DFT results

[r²SCAN] orthorhombic Ce2Zn5Pb (Cmcm): N(E_F) = 0.55 per eV per atom
[HSE] tetragonal Sr2Sc2Sn2O (I4/mmm): theoretical energy gap = 0.00 eV